DFT results

| formula | space group | system | method | lowest optical phonon frequency at Γ (imaginary shown as negative) [cm^-1] |
|---|---|---|---|---|
| rock-salt HfC | Fm-3m | +2% biaxial strain in the (111) plane | HISS+SOC | 365.6 |
| Rb2Cu2HfS4 | No. 21 | +3% strain applied along the [001] axis | AM05 | 48.62 |
| CrB4 | No. 71 | +0.8% strain applied along the [100] axis | DFT (r2SCAN) | 381.6 |
| Nb2Ge3 | No. 139 | - | hybrid DFT (HSE06) | 103.8 |